Computed values

crystal  symmetry  system  functional  heat of solution of Cu [eV]  heat of solution of Cu at saturation [eV]  change of volume by one atom of Cu [Å³]  excess of the heat at saturation over that from the element [eV]
Hf3TiN  C2/m, no. 12  dilute limit of Cu doping  DFT (r2SCAN)  1.36  1.90  10.5  0.54